With HSE06 ΔSCF on r²SCAN+rVV10 geometries, we obtain for a surface Al atom (bonded to 5 O; 1.5 Å below the adsorbate-free surface's top heavy atom) beside reacted SiMe3F (split into C2H6FSi (on Al and O) and CH3 (on Al)) on bare α-Al2O3(0001) (coverage 0.73 per nm²) (remark: its lab check passed, but had no case like this; its calibration, in a metal, may not carry over; other products may be lower) a core-level Al 2p3/2 binding energy (from the vacuum level of the adsorbate-free surface, calibrated to one measured line) of 78.86 eV.